Within vdW-DF2, Mn2IrCo2CuAl2 in I222 is found to have a near-Fermi-level density of states (DOS, window half-width ≈ 0.4 eV) of 0.593 states/eV per atom, a spin polarization near the Fermi level of 23.57 % and a max. atomic spin moment ms of 2.874 μB. WMoSe4 in P-6m2 (P-6m2 order with 50% unlike pairs) was studied in r2SCAN+D3(BJ), where its ΔE relative to the P-6m2 ordered structure (0% unlike pairs) equals -1.294 meV/atom. BiTl2FeO6 in R3 was studied in evGW@r2SCAN (remark: not the ground state), where its calculated band gap equals 1.67 eV. Within MACE-MPA-0 (machine-learned potential), LaCuPO in R-3m is found to have a minimum optical phonon frequency ω_min at the Γ point (imaginary modes negative) of 75.05 cm⁻¹. Within r2SCAN+rVV10, Ga5Al3PSb7 in Pmm2 (remark: doubtful: it includes the strain energy of another functional's geometry) is found to have a heat of formation of -0.23 eV atom⁻¹. Al4N2AsSb in P3m1 was studied in GGA-PBEsol, where its mass per unit volume equals 4.366 g/cc, its mean nearest-neighbour distance equals 2.167 Å, its lattice parameter along the a axis equals 3.165 Å, its lattice constant c equals 14.58 Å and its mean distance between the Al site and its first-shell neighbors equals 2.132 Å. Within HSE06 hybrid DFT, Zr2CoNiSi2 in C2/m (+0.75% uniaxial strain along [100]) is found to have a cell volume per atom of 14.7 Å³/atom. In5BiSe9 in Cm was studied in MS-PBEl, where its calculated direct band gap equals 1.335 eV. CoPdNi5 in Imm2 was studied in GGA-PBEsol, where its near-Fermi-level density of states (DOS, window half-width ≈ 0.2 eV) equals 1.391 states/eV per atom, its spin polarization near the Fermi level equals -77.74 % and its max. atomic spin moment ms equals 1.800 μB. Within GFN1-xTB (tight binding), InGa2Al2P5 in I-4m2 (-3% biaxial strain in the (001) plane) is found to have a cell volume per atom of 22.0 Å³/atom. Within r2SCAN meta-GGA, Ta4AuHgC2 in P-6m2 (on the lattice of Hf4AuHgC2) is found to have a mean nearest-neighbour distance of 2.429 Å and a mean Ta-site bond distance (CN = 3) of 2.211 Å. Cd4SSeTe2 in I-42m was studied in PET-MAD-S 1.6 (machine-learned potential) (remark: without LO-TO splitting), where its maximum zone-center phonon frequency (no LO-TO splitting) equals 240 cm⁻¹.